compound, system, method, remark, segregation energy from its most stable site in bulk Ru (negative if bound) (most stable site) [eV]
Zn at the (11-23)[1-100] symmetric tilt grain boundary in hcp Ru, 1.21 solute atoms per nm², RPBE, the same calculation in r2SCAN missed its lab check, -0.90